compound  space group  system  functional  result
Al1 Ni1 Rh1  P3m1, trigonal  -  DFT-PBEsol  min. optical phonon freq. at Γ (imag. as negative) 105.7 1/cm; e-ph resistivity at room temperature (I ∥ ab) 8.039 uOhm cm; c-axis electron-phonon resistivity at room temperature 17.80 uOhm cm; electron-phonon coupling strength λ 0.210; electronic MFP λe (T = 300 K) 10.13 nm
C1 Li1  Immm, orthorhombic  under 2 GPa  DFT-PBEsol  min. optical phonon freq. at Γ (imag. as negative) 300.0 1/cm